{"formula": "Cu3Ni2Pt(11-20) surface", "sg": "P3m1", "case": "7.8 Å film", "xc": "DFT-HSE06", "remark": "doubtful", "work function [eV]": 4.27}
{"formula": "montroydite (HgO)", "sg": "Pnma", "case": "Cd incorporated on the Hg sublattice, 1 in 16", "xc": "B1WC", "theoretical widest gap near the Fermi level [eV]": 2.172, "theoretical gap between filled and empty levels [eV]": 2.172, "measured": "undoped HgO (Pnma): band gap 2.2 eV"}
{"formula": "orthorhombic NbKO3", "case": "Cs incorporated on the K sublattice, 16.7% Cs", "xc": "DSH", "theoretical widest gap near the Fermi level [eV]": 4.867, "theoretical gap between filled and empty levels [eV]": 4.867}
{"formula": "demicheleite-(Cl) (BiSCl)", "xc": "r2SCAN+D3(BJ)", "mean electron effective mass [m_e]": 0.67}
{"formula": "ReWS4", "sg": "P-1", "case": "nanosheet, 1 layer", "xc": "DFT-r2SCAN", "electron affinity [eV]": 5.76}
{"formula": "Mo2V7(100) surface", "sg": "C2/m", "case": "4.5 Å film", "xc": "HISS", "theoretical band gap [eV]": 0.00}
{"formula": "Pb2MgSSe2(010) surface", "sg": "Imm2", "case": "11.8 Å film", "xc": "rSCAN", "electron affinity [eV]": 3.23}
{"formula": "NiAs-type AlP", "sg": "P63/mmc", "case": "C incorporated on the P sublattice, 1 in 18", "xc": "r2SCAN+D3(BJ)", "density of states within about 0.4 eV of the Fermi level [states/eV per atom]": 0.220}
{"formula": "Nb3Cr3C", "sg": "Fd-3m", "case": "W substituting for Nb, 1 in 12", "xc": "DFT-r2SCAN", "density of states within about 0.4 eV of the Fermi level [states/eV per atom]": 0.757}
{"formula": "LuClBr2", "sg": "C2/m", "xc": "rev-vdW-DF2", "bulk modulus [GPa]": 12}
{"formula": "BiCa4Te2Br", "sg": "Cccm", "xc": "BLYP+D3(BJ)", "remark": "doubtful: it includes the strain energy of another functional's geometry", "formation energy [eV/atom]": -1.78}
{"formula": "MoO2", "case": "slab model of the (111) surface, about 8 Å thick", "xc": "DFT-r2SCAN", "largest spin moment on one atom [μB]": 1.832}
{"formula": "GaSc17B36", "sg": "R-3m", "xc": "DFT-PBEsol", "density of states within about 0.4 eV of the Fermi level [states/eV per atom]": 0.279}
{"formula": "SnZnMgO4", "sg": "Cm", "xc": "DFT-r2SCAN", "lattice constant a [Å]": 10.53, "lattice constant b [Å]": 6.045, "lattice constant c [Å]": 6.150}
{"formula": "InSb", "case": "slab model of the (110) surface, about 8 Å thick, with P for the outermost Sb", "xc": "HISS", "theoretical band gap [eV]": 0.00}
{"formula": "AgSbTe", "sg": "C2/m", "xc": "DFT-HSE06", "remark": "doubtful: it relaxed to a cell whose proportions differ from the given one's by over 8%", "theoretical band gap [eV]": 0.22}
{"formula": "Rh2MnTi3", "sg": "P4/mmm", "case": "W incorporated on the Ti sublattice (14-fold site), 1 in 12", "xc": "MS-PBEl", "remark": "doubtful: it includes the strain energy of another functional's geometry", "substitution energy [eV]": 1.61}
{"formula": "W2VMoSe8", "sg": "P2", "xc": "PBEsol+SOC", "density of states within about 0.4 eV of the Fermi level [states/eV per atom]": 0.396}
{"formula": "IrV2WO8", "sg": "Imm2", "case": "Mo incorporated on the vanadium sublattice (site 2 of 2), 1 in 6", "xc": "DFT-HSE06", "density of states within about 0.4 eV of the Fermi level [states/eV per atom]": 0.001, "net spin moment of the cell [μB]": 8, "largest spin moment on one atom [μB]": 1.643}
{"formula": "Al2Gd2SrO7", "sg": "I4/mmm", "case": "neutral Al monovacancy, 48-atom cell", "xc": "DD-PBE0", "remark": "doubtful", "theoretical widest gap near the Fermi level [eV]": 4.718, "theoretical gap between filled and empty levels [eV]": 0.854, "net spin moment of the cell [μB]": 53, "largest spin moment on one atom [μB]": 6.931}
{"formula": "KSrRhH6", "sg": "F-43m", "case": "(110) surface, 5.4 Å film", "xc": "DFT (LDA)", "ionization energy [eV]": 4.87}
{"formula": "Al16RhNi15", "sg": "Fm-3m", "xc": "DFT-PBEsol", "density of states within about 0.4 eV of the Fermi level [states/eV per atom]": 0.435}
{"formula": "SrWGaO5", "sg": "C2/c", "xc": "DFT-r2SCAN", "shortest distance between two atoms [Å]": 1.839}
{"formula": "Nb2S", "sg": "C2/m", "xc": "DFT-HSE06", "theoretical band gap [eV]": 0.00}
{"formula": "Cu2Rh3CoMo2", "sg": "C222", "xc": "SevenNet-l3i5 (machine-learned potential)", "shear modulus (Hill average) [GPa]": 47.60, "Young's modulus (Hill average) [GPa]": 132.4, "highest zone-centre vibration of the computed cell [cm⁻¹]": 224.7, "energy of mixing from MoRh2Cu and MoCo2Cu in the I4/mmm structure [meV/atom]": 24.96, "Poisson's ratio (Hill average)": 0.391, "longitudinal speed of sound in a polycrystal [km/s]": 5.019}
{"formula": "Pd2Ti", "sg": "I4/mmm", "case": "Ge incorporated on the Pd sublattice, 1 in 18", "xc": "DFT-r2SCAN", "substitution energy [eV]": -0.53}
{"formula": "Hf3STe5", "sg": "P3m1", "case": "Se incorporated on the Te sublattice (site 5 of 5), 1 in 20", "xc": "r2SCAN+D3(BJ)", "density of states within about 0.4 eV of the Fermi level [states/eV per atom]": 0.180}
{"formula": "Sn4PdRhCa2", "sg": "Amm2", "case": "neutral antisite Sn on the Pd sublattice, 32-atom cell", "xc": "DFT-HSE06", "density of states within about 0.4 eV of the Fermi level [states/eV per atom]": 0.314}
{"formula": "Bi4Y5Te(110) surface", "sg": "I4/m", "case": "13.9 Å film", "xc": "GAM", "work function [eV]": 3.57}
{"formula": "CdAl2S3Se", "sg": "P1", "case": "neutral Cd-on-Al antisite (site 1 of 2), 35-atom cell, from the pure elements", "xc": "r2SCAN+rVV10", "formation energy [eV]": 3.00}
{"formula": "IrNi", "sg": "R-3m", "case": "(10-10) surface, 5.3 Å film", "xc": "DFT-HSE06", "net magnetic moment [μB/atom]": 0.73}
{"formula": "hexagonal Nb5Ge3", "case": "neutral O interstitial, 32-atom cell", "xc": "r2SCAN-L", "density of states within about 0.4 eV of the Fermi level [states/eV per atom]": 0.619}